DFT results

| Formula | Symmetry | Case | Functional | Remark | Activation energy for Ru-vacancy-mediated diffusion at equilibrium under Ru-rich conditions, referenced to the most stable site [eV] | Si-rich equilibrium activation enthalpy of diffusion via V_Ru, with its most stable site as the zero of energy [eV] |
|---|---|---|---|---|---|---|
| cubic ruthenium monosilicide (RuSi) | Pm-3m | Ta dissolved, chemical-potential range limited by precipitation of the pure elements or by vacancies forming spontaneously, without other compounds as competing phases | RPBE on r2SCAN geometries | the same calculation in r2SCAN missed its lab check; this route is in doubt | 4.84 | 3.73 |